Computed values

Task: estimate the r2SCAN result for PbMgSe2 (space group R-3m).
Answer: calculated smallest direct gap 1.371 eV

Q: What does LDA give for brucite MgH2O2 (space group P-3m1) (+3% biaxial strain in the (0001) plane, other dimensions held)?
A: The calculated smallest direct gap is 4.339 eV.

Task: estimate the r2SCAN result for Sn2GeSi (space group P-4m2) (+2% uniaxial strain along [001]).
Answer: calculated smallest direct gap 0.151 eV

Q: What does HSE06@PBE give for MgZnSe2 (space group R3m)?
A: The calculated smallest direct gap is 2.635 eV.

Q: What does HSE06@PBE give for zircon-type HfSiO4?
A: The calculated smallest direct gap is 7.832 eV.

Task: estimate the HSE06@PBE result for HfSiC2 (space group R3m) (-0.5% biaxial strain in the (0001) plane).
Answer: calculated smallest direct gap 2.087 eV

In experiments on BaF2 (fluorite, Fm-3m) at ambient pressure, the smallest direct gap is 11.0 eV (single crystal, Γ15-Γ1 interband transition, above exciton peak, reflection spectra).
Task: estimate the HSE06 result for cubic BaF2 (space group Fm-3m) (at 2.5 GPa).
Answer: calculated smallest direct gap 9.159 eV

In experiments on B (amorphous), the smallest direct gap is 2.08 eV (298 K, onset of direct absorption, tentative assignment, 0.37 um film, optical absorption).
Q: What does HSE06@PBE give for α-B (space group R-3m)?
A: The calculated smallest direct gap is 2.289 eV.

Task: estimate the PBE result for 2H-AgCoO2.
Answer: calculated smallest direct gap 0.297 eV

Experimentally, CdTe (sphalerite, F-43m) at ambient pressure has a band gap of 1.5 eV (at Γ).
Task: estimate the PBEsol result for zinc-blende CdTe (at 4 GPa).
Answer: calculated smallest direct gap 0.885 eV

Task: estimate the HSE06@PBE result for rock-salt MgS.
Answer: calculated smallest direct gap 4.966 eV

Q: What does PBE give for cubic Li2S (at 10 GPa)?
A: The calculated smallest direct gap is 5.017 eV.

Task: estimate the HSE06@PBE result for YPS4 (space group I-4).
Answer: calculated smallest direct gap 3.266 eV

Experimentally, LiCl (NaCl structure, Fm-3m) at ambient pressure has a band gap of 9.5 eV (approximate value).
Task: estimate the PBE result for B1 LiCl (at 6 GPa).
Answer: calculated smallest direct gap 7.133 eV

In experiments on unstrained BeSe (zincblende, F-43m), the smallest direct gap is 5.5 eV (direct gap at zone centre).
Task: estimate the rSCAN result for zinc-blende BeSe (space group F-43m) (-2.25% biaxial strain in the (001) plane, other dimensions held).
Answer: calculated smallest direct gap 5.334 eV

As measured, unstrained CaF2 (fluorite, Fm-3m) has a smallest direct gap of 11.7 eV (single crystal, Γ15-Γ1 interband transition, above exciton peak, reflection spectra).
Task: estimate the GW (G0W0@PBE) result for fluorite CaF2 (+2% biaxial strain in the (111) plane).
Answer: calculated smallest direct gap 10.76 eV